Computed values

Rb2BiCu3F12 in C2/m
functional: r2SCAN+U
mean Bader charge (Rb): 0.92 e
mean Bader charge (Bi): 2.29 e
mean Bader charge (Cu): 1.54 e
mean Bader charge (F): -0.73 e